Computed values

formula & symmetry & case & functional & result \\
\hline
TiMoTe4 & P-3m1 & As substituting for Te (site 1 of 4), 1 in 24 & LDA & density of states within about 0.4 eV of the Fermi energy 0.431 states/eV per atom \\
ordered Ta0.8Nb0.2 & I4/m, #87 & neutral Nb monovacancy, 25-atom cell & r2SCAN & density of states within about 0.4 eV of the Fermi energy 1.214 states/eV per atom \\
Hf2Co2Pt2ZnAl & P-4m2 & Cu substituting for Zn, 1 in 4 & r2SCAN & density of states within about 0.4 eV of the Fermi energy 0.257 states/eV per atom; spin polarization near the Fermi level 81.06 %; largest local spin magnetic moment μ_spin 1.499 Bohr magnetons \\
Co2PdSb4Ti8 & C2, #5 & substitutional Hf on the Ti site, 1 in 16 & HSE06 & density of states within about 0.4 eV of the Fermi energy 0.536 states/eV per atom \\